First-principles data

Calculations on Ir2ZnAl (Fm-3m) with DFT-HSE06 yield a calculated energy gap of 0.00 eV.
Calculations on NbWSiC3 (P3m1) with PBEsol+DMFT yield a largest screened d-shell local moment in the paramagnetic phase of 0.055 μB, a maximum equal-time d-shell moment of 1.620 μB and a m*/m_band of 1.032.
Calculations on HfIr4Al3 (P4/mmm) with PET-OMat-S (machine-learned potential) yield a softest optical mode frequency at q = 0 (negative if unstable) of 78.19 cm-1.
With BEEF-vdW, we obtain for tetragonal CaMg3Zn (#107) a ΔEf of -0.07 eV/atom.